Calculated properties

Compound, Symmetry, System, Method, Remark, Result
Fe-Co compound FeCo₄, "P6̄m2, no. 187", -, HSE06 hybrid DFT, doubtful, formation energy 0.0 eV per atom
Y₃Au₃Ag₃In₂Ga, "Imm2, no. 44", -, r2SCAN meta-GGA, -, bulk modulus 94 GPa
ZrSn₃S₇Se, "Pm, no. 6", "neutral missing S atom (site 3 of 7), 36-atom supercell", HSE06+D3(BJ), -, theoretical widest gap near the Fermi level 1.122 eV; theoretical gap between filled and empty levels 1.122 eV
Nb-Ru-Fe compound NbRu₂Fe, "P4/mmm, no. 123", "(110) slab, slab thickness = 6.6 Å", optB86b-vdW+SOC, -, work function 4.8 eV
Ag8In2Ga, C2/m, -, DFT (PBEsol), -, volume 17 Å³ per atom
Ti₇TaC₄ (titanium tantalum carbide), "R3m, no. 160", -, r2SCAN meta-GGA, -, density of states within about 0.4 eV of the Fermi level 0.539 states/eV per atom
CdAlCl₄ (cadmium aluminum chloride), "P1̄, no. 2", "two-dimensional structure, 1 monolayer", HSE06+D3, -, mean electron effective mass 0.90 electron masses
AgCd2AlSe4, I-42m, -, HSE06 hybrid DFT, -, formation energy -0.8 eV per atom
W3Se2S3Te, Cm, -, PET-OMat-S+D3(BJ) (machine-learned potential), -, bulk modulus 51 GPa
Nb2GaC, R-3m, "(11-20) surface, 6.2 Å film", r2SCAN meta-GGA, -, mean distance to the nearest neighbour 2.275 Å; distance between the film's outermost nuclei 4.684 Å; shortest distance between two atoms 2.089 Å
Au-Ag-Sn compound Au₆AgSn₈, "R3̄, no. 148", -, WC, -, density of states within about 0.4 eV of the Fermi level 0.396 states/eV per atom
Sr2PdAl, R3m, "neutral Pd vacancy, 28-atom cell", r2SCAN meta-GGA, -, mean outward shift of the defect site's first shell of neighbours 0.142 Å; largest shift of a host atom 0.143 Å
Fe₂Ge (iron germanide), -, "(110) thin film, roughly 11 Å in thickness, outermost Fe sites occupied by Mn", HISS, doubtful, work function 4.2 eV
Mg₂RuH₆ (magnesium ruthenium hydride), "Fm3̄m, no. 225", "(111) slab, slab thickness = 3.8 Å", r2SCAN meta-GGA, -, ionization potential 5.5 eV
Ca-Zn-Al compound CaZn₂Al₂, "Cmme, no. 67", "Tl on the Al site (5-fold site), 1-in-12 replacement", DFT (PBEsol), -, density of states within about 0.4 eV of the Fermi level 0.343 states/eV per atom
BaCaZnAs₂ (barium calcium zinc arsenide), "Cmc2₁, no. 36", -, DFT (PBEsol), -, theoretical smallest direct gap 0.601 eV
Hf-Zr-Ti compound Hf₆ZrTi₂, "P6/mmm, no. 191", "(112̄0) slab, slab thickness = 9.7 Å", HSE06 hybrid DFT, -, work function 4.4 eV
PtCoNi₂Si₂ (platinum cobalt nickel silicide), "P4mm, no. 99", -, r2SCAN meta-GGA, -, elastic constant C33 396.5 GPa; elastic constant C44 74.54 GPa; Poisson's ratio (Hill average) 0.352; longitudinal speed of sound in a polycrystal 5.702 km/s; transverse speed of sound in a polycrystal 2.727 km/s; elastic Debye temperature 400.2 K
MgLa2Ga2, P4/mbm, "Zn substituting for Ga, 1 in 12", r2SCAN meta-GGA, -, density of states within about 0.4 eV of the Fermi level 1.003 states/eV per atom
Ru-Pt compound RuPt, "P4/nmm, no. 129", "(110) slab, slab thickness = 3.8 Å", r2SCAN meta-GGA, -, work function 5.4 eV
Sc3FeIn3Ge2, P31m, "neutral Sc-on-Ge antisite, 27-atom cell", DFT-LDA, -, density of states within about 0.4 eV of the Fermi level 0.781 states/eV per atom
Ti₄BN₂, "Cmcm, no. 63", "neutral missing B atom, 42-atom supercell", HSE06 hybrid DFT, -, density of states within about 0.4 eV of the Fermi level 0.323 states/eV per atom
RbI₃ (rubidium iodide), "Pnma, no. 62", "(010) slab, slab thickness = 13.1 Å", HISS, -, theoretical band gap 3.2 eV
Ca2Pd3AgAs4, P-4m2, -, r2SCAN meta-GGA, -, lattice constant a 4.343 Å; lattice constant c 10.38 Å
SrGeN2, I-42d, "(110) surface, 8.0 Å film", vdW-DF-cx, -, electron affinity 1.8 eV
ScAl₃N₄ (scandium aluminum nitride), "P4̄3m, no. 215", -, HSE06 hybrid DFT, -, bulk modulus 192 GPa
Fr₂Se₃ (francium selenide), "Cmc2₁, no. 36", "(110) slab, slab thickness = 19.5 Å", HSE06 hybrid DFT, -, ionization potential 4.2 eV
Y₃PdZn₃Ge₂ (yttrium palladium zinc germanide), "P6̄2m, no. 189", "(101̄0) slab, slab thickness = 11.8 Å", HSE06 hybrid DFT, doubtful: it includes the strain energy of another functional's geometry, surface energy 1.4 J/m²
CdMn₂Br₆ (cadmium manganese bromide), -, "neutral missing Br atom in a sheet, 36-atom supercell", DFT (PBEsol), -, ionization potential 4.2 eV
Ag3Cd2BiO6, C2/m, "(010) surface, 15.2 Å film", DFT (PBEsol), doubtful, work function 5.1 eV
SrCa2Zn2, Cmmm, -, PBEsol+D3(BJ), doubtful: it includes the strain energy of another functional's geometry, formation energy -0.1 eV per atom
Sc3O, P63/mcm, -, SCAN, -, density of states within about 0.4 eV of the Fermi level 1.018 states/eV per atom